| crystal | space group | case | functional | remark | result |
|---|---|---|---|---|---|
| gas-phase reaction InH2(iPr) → InH3 + propene | - | - | r2SCAN-D4//PBE0-D3(BJ) | not checked against measurements | activation enthalpy at 298 K (one step) 126.1 kJ/mol |
| m-HfO$_{2}$(001) on a-SiO$_{2}$ | - | O atom (bonded to 2 Hf at 2.05 to 2.09 Å and 1 La at 2.25 Å; bonded to the added La; 2.0 Å into the monoclinic HfO2 from the interface) at an O vacancy with 2 La in place of 2 Hf beside it (charge 0; 0.9 Å into the monoclinic HfO2 from the interface) in a stack | r2SCAN ΔSCF on HSE06 geometries | atoms' shifts narrowly missed their lab check; one small model of the interface; includes a wider rearrangement of the stack | core-level O 1s binding-energy shift (relative to the mean line inside the monoclinic HfO2 without the defect) -0.42 eV |
| elementary step SiH$_{3}$F* + * → SiH$_{2}$F* + H* on Mo(110) | - | - | harmonic transition-state theory on rev-vdW-DF2 | this method missed its lab check on barriers; it probably has a faster way to split | log10 of the forward rate constant in s⁻¹ (200 °C) 12.8; log10 of the forward rate constant in s⁻¹ (300 °C) 12.8; log10 of the forward rate constant in s⁻¹ (400 °C) 12.8; log10 of the backward rate constant in s⁻¹ (300 °C, per site at unit coverages) 8.5; log10 of the reaction probability per collision from the gas (300 °C) 0.0 |
| the gas-phase dissociation GeCl(NH2)2 → GeCl(NH2) + NH2 | - | - | r2SCAN-D4//ωB97X-D3(BJ) | not checked against measurements | bond dissociation energy at 0 K 1.46 eV |
| vacuum-separated HfO$_{2}$ (100) slab containing 7 cation layers and constructed from the monoclinic structure (space group P21/c) | - | unpassivated | r2SCAN+rVV10 | the same calculation in HSE06 missed its lab check; the k-mesh can miss a band edge | ionisation energy (from the bulk band edge, face with the higher vacuum level) 7.92 eV; ionisation energy (from the bulk band edge, face with the lower vacuum level) 7.69 eV |
| OOH on the (111) surface of iridium | - | - | rev-vdW-DF2 | this method missed its lab check; some starts fell apart, so it may be short-lived | formation energy (against H2O(g) and H2(g)) 3.24 eV |
| non-crystalline Nb$_{2}$O$_{5}$ | - | reaction Nb-O + H2O → Nb-OH + H-O of one molecule with one Nb-O bond, attack on Nb bonded to 6 O, cleaving one typical 2 Å bond to O that bridges 2 Nb at 163° | transition-state theory on r2SCAN+rVV10 | not checked against measurements; a learned potential made the glass; other bonds change too; may be several orders of magnitude too high; the search is unsure in glasses with a metal; rough, as the saddle's unstable mode wasn't resolved; the attacked bond doesn't fully break; no tunnelling or back reaction | log10 of the rate per bond in s⁻¹ (in equilibrium with the gas at 1 bar, 25 °C) -9.4 |
| gas-phase dissociative ionization e⁻ + RhCp(CO)(PF3) → RhCp(CO)⁺ + PF3 + 2 e⁻ | - | - | ωB97M-V//ωB97X-D3(BJ) | not checked against measurements | thermochemical threshold energy at 0 K 9.02 eV |
| ferroelectric LiNbO3 | R3c | W on Nb's site | DD-RSH-CAM | - | distance from the W atom to its nearest neighbour, O (charge +1) 1.80 Å; displacement of the W atom from the lattice site (charge +1) 0.04 Å; distance from the W atom to its nearest neighbour, O (charge 0) 1.79 Å; displacement of the W atom from the lattice site (charge 0) 0.09 Å; distance from the W atom to its nearest neighbour, O (charge -1) 1.94 Å; displacement of the W atom from the lattice site (charge -1) 0.13 Å |
| amorphous Al$_{2}$O$_{3}$ surface with an OH density of 7.2 nm⁻² | - | methanethiol adsorbed, simulation cell cross-section 1.11 nm² | transition-state theory on optB88-vdW//r2SCAN+rVV10 | not checked against measurements; one patch of a glass that a learned potential made; the slab has a lower form | Arrhenius activation energy of molecular desorption (250 °C) 0.71 eV; log10 of the rate constant of molecular desorption in s⁻¹ (150 °C) 8.1; log10 of the rate constant of molecular desorption in s⁻¹ (250 °C) 9.8; log10 of the rate constant of molecular desorption in s⁻¹ (350 °C) 10.9; log10 of the rate constant of molecular desorption in s⁻¹ (450 °C) 11.6 |
| bare β-Ga2O3(010) | - | reaction Ga(hfac)* + Hhfac(g) → Ga(hfac)2* + H* (on O) at a top Ga atom (originally bonded to 3 O), 1.37 nm² cell | RPBE//r2SCAN+rVV10 | not checked against measurements; a state may be metastable; crowded by its periodic images; the surface is metastable, as it has a lower form | reaction energy of the ligand's uptake -1.91 eV |
| Si adatom on the Si-terminated (021) surface of C49 HfSi$_{2}$ | - | surface reconstruction not considered | DFT-PBEsol | the same calculation in r2SCAN missed its lab check on pure metals' adatoms; a lower path may exist; another, rearranged cut of this plane is lower; this ideal face wouldn't be stable in equilibrium | migration barrier (across [100]) 1.34 eV |
| gaseous FeOBr | - | name: bromooxoiron | B2GP-PLYP-D3(BJ)//ωB97X-D3(BJ) | the quartet is spin-contaminated, so the true gap may differ much | electronic energy of the quartet relative to the sextet 0.71 eV |
| *HCO → *CO + *H on the N/Ti-terminated TiN(100) facet | - | - | harmonic transition-state theory on optB88-vdW//rev-vdW-DF2 | the same calculation in rev-vdW-DF2 missed its lab check on barriers | log10 of the forward rate constant in s⁻¹ (200 °C) 10.3; log10 of the forward rate constant in s⁻¹ (300 °C) 11.0; log10 of the forward rate constant in s⁻¹ (400 °C) 11.6; log10 of the backward rate constant in s⁻¹ (300 °C, per site at unit coverages) 10.0 |
| gaseous AlBr3(NH3) | - | - | PBE0-D3(BJ) | - | Al-Br distance (centre to ligand) 2.271 Å; Al-N distance (centre to ligand) 1.997 Å; intrinsic atomic orbital charge on the central Al 0.81 e; Bader charge on the central Al 2.38 e |
| adsorbed HCOOH on the Si$_{0.5}$Ge$_{0.5}$(100)-2×1 surface with singly Cl-terminated dimers (one Cl per dimer atom) | - | not dissociated, surface concentration 0.82E14 cm-2 | r2SCAN+rVV10 | one random arrangement of the alloy | deformation energy of the surface 0.21 eV; deformation energy of the adsorbate 0.04 eV; interaction energy of the deformed adsorbate and surface -0.71 eV; nonlocal dispersion term of the adsorption energy -0.23 eV; zero-point energy change on adsorption 0.04 eV; highest harmonic wavenumber of the adsorbate 3422 cm-1 |
| diamond-cubic Ge | Fd-3m | Al on Ge's site next to a vacancy of Ge, at the measured lattice, charge -3, atom: Al with 6 Ge at 2.72 to 2.73 Å, part of the defect | r2SCAN ΔSCF | such values missed their lab check, which had only other elements; one k-point can split like atoms by about 0.3 eV | core-level Al 2p binding-energy shift (relative to Al on Ge's site at charge -1) 0.67 eV; initial-state part of the Al 2p shift (relative to Al on Ge's site at charge -1) 0.83 eV; final-state (screening) part of the Al 2p shift (relative to Al on Ge's site at charge -1) -0.16 eV |
| one Ta atom on free-standing pristine monolayer 1H-MoS2 | - | - | RPBE on r2SCAN+rVV10 geometries | not checked against measurements; a lower state that displaces an atom of the sheet isn't counted | barrier to pass through the sheet from its deepest site 2.23 eV |
| ordered Ga$_{0.125}$Al$_{0.875}$N | #8 | substitutional As impurity at the Ga site (As$_{\mathrm{Ga}}$), ordered alloy | G0W0 from r2SCAN + r2SCAN relaxation energies | the host's gap may be too narrow; not converged with the cell's size; not checked against measurements | transition level above valence band (+2/0) 3.49 eV |
| amorphous InGaZnO$_{4}$ (a-InGaZnO$_{4}$) | - | O atom (bonded to 1 In, 1 Ga and 1 Zn; 3.34 Å from the defect) at an O vacancy holding two H (charge 0; as two H on metals; the missing O was bonded to 3 In and 1 Zn; nearest metals Zn at 1.9 Å, In at 2.2 Å, In at 2.2 Å, In at 2.3 Å and Zn at 3.0 Å) | LAK on r2SCAN geometries | such values missed their lab check; a learned potential made the glass | quadrupole coupling C_Q of ¹⁷O 4.52 MHz |
| H interstitial (H_i) near the interface, o-Hf$_{0.5}$Zr$_{0.5}$O$_{2}$(100) on a-SiO$_{2}$ | - | on the a-SiO$_{2}$ side, 2.8 Å from interface 2, bonds: 1 O at charge +1, 1 Si and 1 Zr at charge -1 | HISS | one site in one model; shallow levels aren't counted; its depth differs with its charge | stable charge with the Fermi level at the VBM of orthorhombic Hf0.5Zr0.5O2 1 e; stable charge with the Fermi level at the CBM of orthorhombic Hf0.5Zr0.5O2 -1 e |
| elementary step CNH* + * → CN* + H* on Ru(10-15) | - | - | r2SCAN+rVV10//rev-vdW-DF2 | the same calculation in rev-vdW-DF2 missed its lab check | activation barrier from the adsorbed reactant 1.15 eV |
| second transition state in the aqueous oxidation of the Si-H bond of Si(SiH3)(NH2)(OH)-H (a cluster model of silicon with nitrogen) by peracetic acid | - | 3 further explicit waters, etchant at 1 mol/L, multistep oxidation; at this point: H-O forms, Si-H breaks and O-O breaks | ωB97M-V/SMD//B3LYP-D4 | - | Si-H Wiberg bond order (bond to the leaving group) 0.57; intrinsic atomic orbital charge on the central Si 1.25 e; intrinsic atomic orbital charge on the leaving H -0.16 e |
| bare NiAl(110) surface | - | surface Al atom (bonded to 6 Ni and 4 Al, and to O of the adsorbate; level with the adsorbate-free surface's top heavy atom; one of 2 alike) beside intact adsorbed acetone, surface concentration Γ = 1.08 nm⁻² | RPBE ΔSCF on r2SCAN+rVV10 geometries | its lab check passed, but had no case like this; its calibration, in a metal, may not carry over | core-level Al 2p3/2 binding energy (from the Fermi level, calibrated to one measured line) 72.89 eV |
| gaseous InMe(iBu)⁻ | - | singlet, anion of: isobutyl(methyl)indium | ωB97X-D3(BJ) | - | Hirshfeld charge on the In atom -0.12 e; Hirshfeld charge on the methyl ligand -0.41 e; Hirshfeld charge on the isobutyl ligand -0.46 e |
| substitutional N on the O site in amorphous In-Zn-O (In:Zn = 1:2) | - | O site, d(O–Zn) = 1.95, 1.98 Å and d(O–In) = 2.17, 2.28 Å in the pristine structure | hybrid DFT (HSE06) | a learned potential made the glass; not checked against measurements, and a related check on crystals missed; one site in one model | transition level above valence band (+1/-1) 1.66 eV |
| CH$_{3}$NH$_{2}$* → CH$_{3}$NH* + H* on the Si-terminated CoSi$_{2}$(111) surface | - | - | optB88-vdW//rev-vdW-DF2 | the same calculation in rev-vdW-DF2 missed its lab check | activation barrier from the adsorbed reactant 0.96 eV; energy of the transition state relative to the gas-phase reactant -0.19 eV |
| wurtzite Al$_{0.67}$Sc$_{0.33}$N doped with 8.33% La on the cation sites | - | (0001) layer biaxially strained by +2%, one quasi-random Al$_{28}$Sc$_{16}$La$_{4}$N$_{48}$ structure, one polar domain | DFT (LDA) | the same calculation in r2SCAN+rVV10 missed its lab check | piezoelectric constant d33,f of a clamped film (along its normal) 19.51 pm/V |
| gas-phase dissociative ionization e⁻ + AsH2Ph → AsHPh + H⁺ + 2 e⁻ | - | - | CCSD(T)//ωB97X-D3(BJ) | not checked against measurements | thermochemical threshold energy at 0 K 16.56 eV |
| dissociative ionization of gaseous MoCl$_{5}$(AsH$_{3}$) by electron impact to give MoCl$_{5}$ + AsH$_{3}$⁺ + 2 e⁻ | - | - | B2GP-PLYP-D3(BJ)//ωB97X-D3(BJ) | not checked against measurements | thermochemical threshold energy at 0 K 10.27 eV |
| cubic BP | - | interstitial H (H$_{\mathrm{i}}$), q = +1, defect density 1×10²⁰ cm⁻³, without phonon-carrier scattering | r2SCAN + T-matrix and Boltzmann transport | this method missed its lab check on dopants that give free carriers; rough, as an atom is too loosely held to be harmonic; its structure depends on the supercell's size | lattice thermal conductivity at 300 K (free paths limited by boundaries to 20 nm) 29.2 W/(m K); lattice thermal conductivity at 300 K (free paths limited by boundaries to 100 nm) 69.6 W/(m K); lattice thermal conductivity at 300 K (free paths limited by boundaries to 1000 nm) 123 W/(m K) |
| bare (100)-oriented silicon surface with asymmetric dimers in a primitive (2×2) pattern | - | C atom (in CH3; bonded to 3 H, and to Si of the surface) of reacted AlHMe2 (split into CH4Al (on Si) and CH3 (on Si)), surface concentration Γ = 0.85 nm⁻² | r2SCAN ΔSCF on r2SCAN+rVV10 geometries | not checked against measurements; other products may be lower | core-level C 1s binding-energy shift (relative to C bonded to 3 H and Al in gaseous AlHMe2) -0.78 eV; initial-state part of the C 1s shift (relative to C bonded to 3 H and Al in gaseous AlHMe2) 1.35 eV; final-state (screening) part of the C 1s shift (relative to C bonded to 3 H and Al in gaseous AlHMe2) -2.13 eV |